| crystal | system | method | remark | shift on doping of the fourth-lowest level into which the valence band edge splits (minority spin) [eV] | spectral weight of the fourth-lowest level into which the valence band edge splits (minority spin) [%] |
|---|---|---|---|---|---|
| magnesium-doped Si3Ge (P-4m2) containing 7.5×10²⁰ cm⁻³ of substitutional Mg_Si (2.08% of that sublattice) | ordered (non-random) alloy, ordered array of neutral dopants, site adjacent to 2 Si and 2 Ge atoms, undoped-host r2SCAN cell, site point group C2v, SOC off | LAK on r2SCAN geometries | not checked against measurements; its carriers are neither clearly free nor bound; the valence band edge is ill-defined | 0.453 | 30 |